Simulation summary

Zr2Ni(110) on HfTe2(0001)
functional: r2SCAN+rVV10
work of separation per unit area: 1.79 J/m^2
minimum interfacial distance: 2.81 angstrom
contact potential difference: -1.37 eV